Within r2SCAN, AlLaSi (I4<sub>1</sub>md) is found to have a bulk modulus K of 82 GPa. Ge<sub>3</sub>LaTi (P6<sub>3</sub>/mmc) was studied in r2SCAN, where its bulk modulus K equals 97 GPa. tetragonal Ba4 Cd4 F1 Nd4 O1 (I-4) was studied in r2SCAN+rVV10, where its bulk modulus K equals 31 GPa. Within r2SCAN, half-Heusler NiSbSc (F-43m) is found to have a bulk modulus K of 113 GPa. Nb<sub>9</sub>O<sub>16</sub>Rb<sub>4</sub> (Fmm2) was studied in r2SCAN, where its bulk modulus K equals 124 GPa. Within r2SCAN, CSc<sub>2</sub>Se (Fd-3m) is found to have a bulk modulus K of 123 GPa. CCr<sub>2</sub> (Pnnm) was studied in r2SCAN, where its bulk modulus K equals 127 GPa. AlAuGaNiTh (P4/nmm) was studied in r2SCAN, where its bulk modulus K equals 126 GPa. Sr2GaCrO6 (Fm-3m) was studied in r2SCAN+U, where its bulk modulus K equals 182 GPa. BaO<sub>3</sub>Zr (Imma) was studied in r2SCAN, where its bulk modulus K equals 155 GPa. BiMgRb (P4/nmm) was studied in r2SCAN+rVV10, where its bulk modulus K equals 22 GPa. C<sub>2</sub>NaO<sub>2</sub>TaZr<sub>2</sub> (R-3m) was studied in r2SCAN, where its bulk modulus K equals 168 GPa.